First-principles data

At the DFT-PBEsol level, ScAgPtZn (F-43m) shows a ΔHf of -0.61 eV per atom.
According to DFT-HSE06, MgHfRhGa (F-43m, #216) has a V/N of 16.8 Å3/atom.